First-principles data

[DD-PBE0 on HSE06 geometries] hafnium zirconium oxide (HfZrO4) (space group Pc), (F(O) + H(i)) complex, polar orthorhombic phase, Hf and Zr in alternate (001) planes, charge +1, spin 1/2, on the O site with 1 Hf and 2 Zr at a mean 2.11 Å, about C1 symmetry, nucleus: Zr with 6 O at 2.10 to 2.40 Å and 1 F at 2.20 Å, with the most spin (remark: hardly checked against measurements for such a metal; this charge is never the stable one; much of the isotropic part may be the PAW potential's error; the isotropic part is numerically unsure by about 3 MHz; the orbital term is left out, and may be large; the isotropic part lacks core polarization): ⁹¹Zr isotropic hyperfine coupling constant = 83.8 MHz
[DFT-HSE06] monoclinic ZrO2 (space group P21/c), Cl(O), charge 0, spin 1/2, on the O site with 3 Zr at a mean 2.09 Å, about C1 symmetry, nucleus: Zr with 7 O at 2.03 to 2.32 Å, 4.02 Å from the atom with the most spin (remark: hardly checked against measurements for such a metal; much of the isotropic part may be the PAW potential's error; the isotropic part is numerically unsure by about 3 MHz; the orbital term is left out, and may be large; the isotropic part lacks core polarization): ⁹¹Zr isotropic hyperfine coupling constant = 3.89 MHz